| Crystal | Theory | Work of separation (WoS) [J/m^2] | Shortest distance across the interface [Å] | Interface dipole potential [eV] |
|---|---|---|---|---|
| Fm-3m SrF2(111) grown on Pca2_1 HfO2(100) | r2SCAN+rVV10 | 1.37 | 2.13 | -1.79 |